Calculated properties

K5GdO4 (space group Pmmn) was studied in a learned potential, harmonic, on a structure that the potential relaxed and DFT didn't, where its lowest zone-center optical phonon frequency (MLIP, imaginary shown as negative) equals 57 cm⁻¹, its ω_max(Γ) (MLIP, no LO-TO splitting) equals 545 cm⁻¹, its minimum phonon frequency over cell-doubling q-points with a machine-learned interatomic potential (negative values denote imaginary frequencies) equals 30 cm⁻¹, its imaginary soft-mode frequency from an ML potential (most negative value, 0 if none) equals 0 cm⁻¹, its maximum phonon frequency (machine-learning potential) equals 547 cm⁻¹ and its first moment of the normalised phonon DOS from a machine-learned potential equals 202 cm⁻¹.
Within a learned potential, harmonic, on a structure that the potential relaxed and DFT didn't, CaLaGe3 (space group Cmcm) is found to have a lowest zone-center optical phonon frequency (MLIP, imaginary shown as negative) of 45 cm⁻¹, an ω_max(Γ) (MLIP, no LO-TO splitting) of 229 cm⁻¹, a minimum phonon frequency over cell-doubling q-points with a machine-learned interatomic potential (negative values denote imaginary frequencies) of 26 cm⁻¹, an imaginary soft-mode frequency from an ML potential (most negative value, 0 if none) of 0 cm⁻¹, a maximum phonon frequency (machine-learning potential) of 231 cm⁻¹ and a first moment of the normalised phonon DOS from a machine-learned potential of 137 cm⁻¹.
Within PET-MAD, harmonic (on a structure that the potential relaxed and DFT didn't), lithium indate (space group R-3m) (element: Li) is found to have a lowest zone-center optical phonon frequency (MLIP, imaginary shown as negative) of 102 cm⁻¹, an ω_max(Γ) (MLIP, no LO-TO splitting) of 509 cm⁻¹, a minimum phonon frequency over cell-doubling q-points with a machine-learned interatomic potential (negative values denote imaginary frequencies) of 55 cm⁻¹ and a maximum phonon frequency (machine-learning potential) of 585 cm⁻¹.
Within a learned potential, harmonic, on a structure that the potential relaxed and DFT didn't, Ba5Ni3Ga2O14 (space group P-3m1) is found to have a lowest zone-center optical phonon frequency (MLIP, imaginary shown as negative) of -77 cm⁻¹, an ω_max(Γ) (MLIP, no LO-TO splitting) of 799 cm⁻¹, a minimum phonon frequency over cell-doubling q-points with a machine-learned interatomic potential (negative values denote imaginary frequencies) of -76 cm⁻¹, an imaginary soft-mode frequency from an ML potential (most negative value, 0 if none) of -77 cm⁻¹ and a maximum phonon frequency (machine-learning potential) of 815 cm⁻¹.
NpOSe (space group P4/nmm) was studied in PET-OMat, harmonic, on a structure that the potential relaxed and DFT didn't, where its lowest zone-center optical phonon frequency (MLIP, imaginary shown as negative) equals 69 cm⁻¹, its ω_max(Γ) (MLIP, no LO-TO splitting) equals 433 cm⁻¹, its minimum phonon frequency over cell-doubling q-points with a machine-learned interatomic potential (negative values denote imaginary frequencies) equals 39 cm⁻¹, its imaginary soft-mode frequency from an ML potential (most negative value, 0 if none) equals 0 cm⁻¹, its maximum phonon frequency (machine-learning potential) equals 469 cm⁻¹ and its first moment of the normalised phonon DOS from a machine-learned potential equals 189 cm⁻¹.
Within PET-MAD, harmonic (on a structure that the potential relaxed and DFT didn't), SrSi4O9 (space group P-6c2) (element: Sr) is found to have a lowest zone-center optical phonon frequency (MLIP, imaginary shown as negative) of 84 cm⁻¹, an ω_max(Γ) (MLIP, no LO-TO splitting) of 1143 cm⁻¹, a minimum phonon frequency over cell-doubling q-points with a machine-learned interatomic potential (negative values denote imaginary frequencies) of 30 cm⁻¹, an imaginary soft-mode frequency from an ML potential (most negative value, 0 if none) of 0 cm⁻¹, a maximum phonon frequency (machine-learning potential) of 1169 cm⁻¹ and a first moment of the normalised phonon DOS from a machine-learned potential of 513 cm⁻¹.
NaAlGe3O8 (space group Cm) was studied in PET-MAD, harmonic (on a structure that the potential relaxed and DFT didn't), where its lowest zone-center optical phonon frequency (MLIP, imaginary shown as negative) equals -45 cm⁻¹, its ω_max(Γ) (MLIP, no LO-TO splitting) equals 853 cm⁻¹, its minimum phonon frequency over cell-doubling q-points with a machine-learned interatomic potential (negative values denote imaginary frequencies) equals -44 cm⁻¹, its imaginary soft-mode frequency from an ML potential (most negative value, 0 if none) equals -45 cm⁻¹ and its maximum phonon frequency (machine-learning potential) equals 879 cm⁻¹.
Within a learned potential, harmonic, on a structure that the potential relaxed and DFT didn't, hexagonal SrNiO3 (space group P63/mmc) is found to have a lowest zone-center optical phonon frequency (MLIP, imaginary shown as negative) of -37 cm⁻¹, an ω_max(Γ) (MLIP, no LO-TO splitting) of 687 cm⁻¹, a minimum phonon frequency over cell-doubling q-points with a machine-learned interatomic potential (negative values denote imaginary frequencies) of -71 cm⁻¹, an imaginary soft-mode frequency from an ML potential (most negative value, 0 if none) of -71 cm⁻¹ and a maximum phonon frequency (machine-learning potential) of 687 cm⁻¹.
Within a learned potential, harmonic, on a structure that the potential relaxed and DFT didn't, AlSnTaO6 (space group P42nm) is found to have a lowest zone-center optical phonon frequency (MLIP, imaginary shown as negative) of 80 cm⁻¹, an ω_max(Γ) (MLIP, no LO-TO splitting) of 863 cm⁻¹, a minimum phonon frequency over cell-doubling q-points with a machine-learned interatomic potential (negative values denote imaginary frequencies) of 61 cm⁻¹, an imaginary soft-mode frequency from an ML potential (most negative value, 0 if none) of 0 cm⁻¹, a maximum phonon frequency (machine-learning potential) of 866 cm⁻¹ and a first moment of the normalised phonon DOS from a machine-learned potential of 417 cm⁻¹.
Hf5Ge3Si (space group P63/mcm) was studied in a learned potential, harmonic, on a structure that the potential relaxed and DFT didn't, where its lowest zone-center optical phonon frequency (MLIP, imaginary shown as negative) equals 59 cm⁻¹, its ω_max(Γ) (MLIP, no LO-TO splitting) equals 398 cm⁻¹, its minimum phonon frequency over cell-doubling q-points with a machine-learned interatomic potential (negative values denote imaginary frequencies) equals 44 cm⁻¹, its imaginary soft-mode frequency from an ML potential (most negative value, 0 if none) equals 0 cm⁻¹, its maximum phonon frequency (machine-learning potential) equals 398 cm⁻¹ and its first moment of the normalised phonon DOS from a machine-learned potential equals 166 cm⁻¹.
K3ScBr6 (space group R-3) was studied in a learned potential, harmonic, on a structure that the potential relaxed and DFT didn't, where its lowest zone-center optical phonon frequency (MLIP, imaginary shown as negative) equals 39 cm⁻¹, its ω_max(Γ) (MLIP, no LO-TO splitting) equals 248 cm⁻¹, its minimum phonon frequency over cell-doubling q-points with a machine-learned interatomic potential (negative values denote imaginary frequencies) equals 7 cm⁻¹, its imaginary soft-mode frequency from an ML potential (most negative value, 0 if none) equals 0 cm⁻¹, its maximum phonon frequency (machine-learning potential) equals 291 cm⁻¹ and its first moment of the normalised phonon DOS from a machine-learned potential equals 107 cm⁻¹.
Ba3CaNd8Pd4O20 (space group I4) (element: Ca) was studied in a learned potential, harmonic, on a structure that the potential relaxed and DFT didn't, where its lowest zone-center optical phonon frequency (MLIP, imaginary shown as negative) equals 75 cm⁻¹, its ω_max(Γ) (MLIP, no LO-TO splitting) equals 704 cm⁻¹, its minimum phonon frequency over cell-doubling q-points with a machine-learned interatomic potential (negative values denote imaginary frequencies) equals 53 cm⁻¹, its imaginary soft-mode frequency from an ML potential (most negative value, 0 if none) equals 0 cm⁻¹, its maximum phonon frequency (machine-learning potential) equals 706 cm⁻¹ and its first moment of the normalised phonon DOS from a machine-learned potential equals 276 cm⁻¹.